Computed values

When Co3NiPt4 (I4/mmm) is calculated with EAM (force field), the volume per atom is 12.8 A^3/atom.
We ran HISS on a Lu2TlF7(100) slab (Cmmm, no. 65) (thickness t = 3.4 Å) and found that its computed E_g^dir is 7.348 eV.